a-In-Ga-O (cation ratio In:Ga = 1:2), Ga atom (bonded to 5 O; 3.10 Å from the defect) at interstitial H (charge +1; as a hydroxyl; nearest metals Ga at 2.6 Å, Ga at 2.6 Å, Ga at 2.7 Å, Ga at 3.1 Å and In at 3.3 Å) by HSE06 on r2SCAN geometries (remark: such values missed their lab check; a learned potential made the glass; includes a lasting rearrangement of the glass) => ⁷¹Ga quadrupolar coupling constant C_Q -12.0 MHz
O-containing As vacancy near the interface of Al2O3 on an As-terminated GaAs(001) surface, 0.7 Å below the upper Al2O3/As-terminated GaAs(001) interface (interface 1), in the GaAs by r²SCAN (remark: one site in one model; includes a wider rearrangement of the stack; the defect moves or rebonds away from this site; not checked against measurements) => E_bind of O (isolated-atom reference, positive = stable against loss of the atom), same charge -1 with and without the atom 7.83 eV, binding energy relative to an isolated O atom with the Fermi level at midgap of GaAs (positive = bound) 7.83 eV, energy gain on capture of a neutral O atom from vacuum (Fermi level at the GaAs conduction-band minimum, positive if exothermic) 7.83 eV